Simulation summary

HfW2N3 in I4/mmm by MACE-MPA-0 (machine-learned potential) -> formation energy per atom -0.66 eV atom⁻¹